Computed values

## trigonal CaMg2Sb2 in P-3m1, trigonal, uniaxial strain ∥ [11-20]: +1%
revPBE0 results
calculated direct band gap: 2.645 eV

## wurtzite SiGe in P63mc, at 4 GPa
hybrid DFT (HSE06) results
calculated direct band gap: 1.210 eV